Computed values

| crystal | space group | system | method | result |
|---|---|---|---|---|
| AgVF6 | C2/m | - | HSE | theoretical band gap Eg 2.11 eV |
| Ti3NbC3N | Amm2 | - | SevenNet-l3i5 (machine-learned potential) | compression modulus 263 GPa |
| BaPt2In2 | I4/mmm | pressure: 3 GPa | HISS | electronic density of states near the Fermi level (within about 0.2 eV) 0.449 states/eV per atom |
| Cr6PdPtN2 | Fm-3m | - | MS-B86bl | cell volume per atom 11.0 Å3/atom |
| V2AlO | P6_3/mmc | - | GGA-PBEsol | electron-phonon resistivity at 300 K 48.1 μΩ·cm |
| Cs2KRbAg2P2 | Pm | - | GGA-PBEsol | directionally averaged hole effective mass (harmonic mean) 1.574 m0; VRH shear modulus G 9.31 GPa; aggregate Young's modulus Y (VRH) 24.40 GPa; Γ-point frequency of the computational cell's topmost phonon branch 294.0 cm^-1; ν (Hill average) 0.310; longitudinal sound velocity vl (polycrystalline) 2.751 km s⁻¹ |
| Al5PAs4 | Imm2 | - | PET-MAD-S 1.6 (machine-learned potential) | Debye temperature ΘD from the average sound velocity 406.1 K |
| BaMgTe2 | P4/mmm | - | GGA-PBEsol | cell volume per atom 35.3 Å3/atom |
| Al5P4Sb | I-4 | (001) biaxial strain, ε = -1.5% | PET-OMAD-S (machine-learned potential) | total energy per atom referenced to zero strain 3.355 meV/atom; mean in-plane stress σ∥ (positive = tensile) -1.676 GPa |
| Be3ZnO4 | I-42m | - | HSE | theoretical band gap Eg 6.33 eV |
| Ge2P2Te5 | P-3m1 | - | sX-LDA | theoretical Eg^dir 0.392 eV |
| Sc2SeS | R3m | - | PET-OMAD-S (machine-learned potential) | stiffness matrix element C44 70.35 GPa; ν (Hill average) 0.253; longitudinal sound velocity vl (polycrystalline) 6.182 km s⁻¹; polycrystalline transverse sound velocity 3.553 km s⁻¹; Debye temperature ΘD from the average sound velocity 444.4 K |
| Rb3NbO4 | I4/mmm | - | GGA-PBEsol | cell volume per atom 17.9 Å3/atom |
| 3R-WS2 | R3m | shear strain of +3% between the [1-100] and [11-20] directions | PET-OMat-S+D3(BJ) (machine-learned potential) | total energy per atom referenced to zero strain 4.638 meV/atom; shear stress τ 2.815 GPa |
| Ti2Nb2C3N | Cmmm | - | HSE12s | theoretical band gap Eg 0.00 eV |
| Fe6CoNi2Si3 | Imm2 | - | GGA-PBEsol | enthalpy of mixing ΔH_mix from the F-43m end members Fe2CoSi and Fe2NiSi -1.447 meV/atom; ν (Hill average) 0.338; longitudinal sound velocity vl (polycrystalline) 6.571 km s⁻¹; polycrystalline transverse sound velocity 3.250 km s⁻¹; Debye temperature ΘD from the average sound velocity 492.5 K |